DFT results

crystal, symmetry, case, theory, calculated smallest direct gap [eV], expt.
zinc-blende GaAs, F-43m, +4.5% shear strain between [110] and [001], GW (G0W0 from PBE), 0.829, "unstrained GaAs (zincblende, F-43m): band gap = 1.42 eV (298 K)"